DFT results

With HSE06+D3(BJ)//r2SCAN+rVV10, we obtain for Pd_4 on bare Si(100)-p(2×2) featuring buckled surface dimers, no passivation (lowest form found, unreacted with the surface) (remark: the same calculation in r2SCAN+rVV10 missed its lab check; rests on an intact structure that is metastable against reacting with the surface; the flat form isn't level) a cluster binding energy per atom with respect to atoms in vacuum (> 0 if bound) of 3.95 eV and a fragmentation energy into adsorbed clusters of 2 and 2 atoms of 0.63 eV. With PBEsol, we obtain for Sn_4 on TiN(111):O, with O in all sites of the next N layer (lowest form found, unreacted with the surface) (remark: the same calculation in r2SCAN+rVV10 missed its lab check; the program warned about an electronic state; an idealized termination) a cluster binding energy per atom with respect to atoms in vacuum (> 0 if bound) of 3.04 eV.